PBEsol ΔSCF on r2SCAN+rVV10 geometries run on bare Ge(100) slab with p(2×2) dimer buckling, surface Ge atom (bonded to 3 Ge, and to C of the adsorbate; 0.3 Å below the adsorbate-free surface's top heavy atom; Ge-Ge 2.47 to 2.57 Å, Ge-adsorbate C 1.99 Å) beside the adsorbed product of the step ZnEt* → Zn* + Et* (earlier: ZnEt2 dissociates at its bond to Et), at a coverage of 0.78/nm² (remark: its lab check passed, but had no case like this; a 3p hole stands in for the 3d one; the product may have lower forms) finished: core-level Ge 3d5/2 binding energy (from the vacuum level of the adsorbate-free surface, calibrated to one measured line) = 33.64 eV, core-level Ge 3d5/2 binding-energy shift (relative to the substrate's own line) = -0.19 eV